Computed values

rhombohedral W4Mo3 (space group R-3m); PBEsol; density of electronic states g(E) within roughly 0.2 eV on either side of the Fermi level: 0.505 states/eV per atom; G_Hill: 146.6 GPa; VRH Young's modulus: 379.3 GPa; elastic modulus C11: 493.9 GPa; elastic modulus C12: 202.8 GPa; elastic modulus C13: 218.1 GPa
monoclinic RhPt5 (space group C2/m), +3.6% uniaxial strain along [100]; optPBE-vdW; density of electronic states g(E) within roughly 0.2 eV on either side of the Fermi level: 2.021 states/eV per atom; strain energy: 9.552 meV per atom; uniaxial tensile stress (negative in compression): 5.323 GPa